With r2SCAN+U, we obtain for Ca<sub>2</sub>Mo<sub>3</sub>O<sub>8</sub> (space group P-1) a V/N of 13.4 Å³ per atom.

Calculations on TiV4S8 (space group P63/mmc) with r2SCAN yield a V/N of 16.6 Å³ per atom.